Computed values

According to r2SCANh, Li<sub>2</sub>CaBeN<sub>2</sub> [#14] has a theoretical least direct gap of 2.56 eV and a density of 2.02 g/cm³.
At the HSE06 level, AuInTe<sub>2</sub> [#72] shows a theoretical least direct gap of 1.28 eV.
According to HSE06, Mg<sub>2</sub>TaN<sub>3</sub> [#12] has a theoretical least direct gap of 2.57 eV, a density of 7.26 g/cm³ and an energy above competing phases of -193 meV/atom.
At the PBE level, Sr<sub>2</sub>BiScO<sub>6</sub> [#14] shows a theoretical least direct gap of 2.01 eV.
At the r2SCAN+U level, Fe<sub>2</sub>O(AsO<sub>4</sub>) [#62] shows a theoretical least direct gap of 1.55 eV.
Experimentally, PbO2 (P42/mnm) has a density of 9.4 g/cm³ (298 K). According to HSE06+D3, PbO2 [P-3m1] has a theoretical least direct gap of 1.84 eV and a density of 9.38 g/cm³.
According to r2SCAN+rVV10, CaGdAgS<sub>3</sub> [#15] has a theoretical least direct gap of 1.93 eV.
According to HSE06, K<sub>2</sub>PdBr<sub>5</sub> [#124] has a theoretical least direct gap of 0.95 eV.
According to r2SCAN+rVV10, HgNi(CN)<sub>2</sub> [#5] has a theoretical least direct gap of 1.21 eV.
At the PBE level, Sr<sub>2</sub>CuBS<sub>4</sub> [#70] shows a theoretical least direct gap of 2.12 eV.
At the HSE06 level, Hf<sub>2</sub>Ta<sub>2</sub>O<sub>9</sub> [#2] shows a theoretical least direct gap of 4.84 eV.
At the HSE06 level, HfGeTe4 [Cmc21] shows a theoretical least direct gap of 0.92 eV.